First-principles data

Os2Al3 (I4/mmm), isolated 0.22 nm thick (110) slab, 1 monolayer, 300 K, transport along [1-10] / r2SCAN (remark: not checked against measurements; magnetic here, unlike the bulk, perhaps spuriously) / width-normalized ballistic conductance at ΔE_F = -0.2 eV 3.28 G₀/nm / width-normalized ballistic conductance at ΔE_F = -0.1 eV 3.39 G₀/nm / width-normalized ballistic conductance at ΔE_F = +0.1 eV 3.08 G₀/nm / width-normalized ballistic conductance at ΔE_F = +0.2 eV 2.77 G₀/nm
oxygen vacancy with 2 incorporated hydrogen atoms near the interface of amorphous La2O3 on amorphous HfO2, z = 0.5 Å into amorphous HfO2, with z = 0 at interface 1 / HSE06 (remark: one site in one model; includes a wider rearrangement of the stack; this method missed its lab check) / thermodynamic transition level ε(+2/0) relative to the valence band maximum of amorphous La2O3 3.09 eV